{"formula": "TiCo2Al5 intermetallic", "sg": "I4/mmm", "case": "neutral point defect V_Al (13-fold site), 32-atom cell", "xc": "vdW-DF2", "mean density of states in a window of roughly ±0.4 eV centred on E_F [states/eV per atom]": 0.593}
{"formula": "SrRu2P2", "sg": "I4/mmm", "case": "Pd substituting for Ru, 1 in 10", "xc": "PBEsol", "mean density of states in a window of roughly ±0.4 eV centred on E_F [states/eV per atom]": 0.350}
{"formula": "P-Ti3AlC", "xc": "PBEsol", "mean density of states in a window of roughly ±0.4 eV centred on E_F [states/eV per atom]": 0.666}
{"formula": "Ta3Nb3S8", "sg": "Pm", "xc": "r²SCAN", "mean density of states in a window of roughly ±0.4 eV centred on E_F [states/eV per atom]": 0.404, "ΔH_mix relative to Nb3S4 (P63/m) and Ta3S4 (P63/m) [meV atom⁻¹]": -4.527}
{"formula": "La3Ti2N6 (lanthanum titanium nitride)", "sg": "I4/mmm", "xc": "r²SCAN+SOC", "mean density of states in a window of roughly ±0.4 eV centred on E_F [states/eV per atom]": 0.300}
{"formula": "W2Mo13 intermetallic", "sg": "P-1", "case": "neutral point defect V_W, 30-atom cell", "xc": "OFR2", "mean density of states in a window of roughly ±0.4 eV centred on E_F [states/eV per atom]": 0.648}
{"formula": "TiV3C2Ge2", "sg": "P3m1", "xc": "HISS", "mean density of states in a window of roughly ±0.4 eV centred on E_F [states/eV per atom]": 0.342}
{"formula": "Mn4ZnN3 (manganese zinc nitride)", "sg": "P6_3/mmc", "case": "point defect Cd_Zn, 16.7% Cd", "xc": "r²SCAN+rVV10", "mean density of states in a window of roughly ±0.4 eV centred on E_F [states/eV per atom]": 0.486, "spin polarization around the Fermi energy [%]": 9.32, "total spin magnetic moment of the cell [μB]": 84.85, "highest spin moment of any atom [μB]": 3.496}
{"formula": "Cu11Sb3 (copper antimonide)", "sg": "Pm", "xc": "PBEsol", "mean density of states in a window of roughly ±0.4 eV centred on E_F [states/eV per atom]": 0.243}
{"formula": "Ca2MgAg3 intermetallic", "sg": "P-3m1", "xc": "BEEF-vdW", "mean density of states in a window of roughly ±0.4 eV centred on E_F [states/eV per atom]": 0.525}
{"formula": "Mn2Fe2Co3Ni9", "sg": "Pmm2", "case": "Au substituting for Ni (site 7 of 9), 11.1% Au", "xc": "r²SCAN+rVV10", "mean density of states in a window of roughly ±0.4 eV centred on E_F [states/eV per atom]": 0.554, "spin polarization around the Fermi energy [%]": -44.22, "total spin magnetic moment of the cell [μB]": 24.43, "highest spin moment of any atom [μB]": 3.704}
{"formula": "Hf3AlN", "sg": "Cmcm", "case": "Ca substituting for Hf (14-fold site), 8.33% Ca", "xc": "HSE06", "mean density of states in a window of roughly ±0.4 eV centred on E_F [states/eV per atom]": 0.375}